{"compound": "NbRbBr6", "space_group": "#216", "method": "HSEsol", "average volume per atom [A^3/atom]": 36.2}
{"compound": "TlNO2", "space_group": "#36", "method": "r2SCAN meta-GGA", "volumetric elastic modulus [GPa]": 15, "rigidity modulus [GPa]": 8, "Young's modulus [GPa]": 20}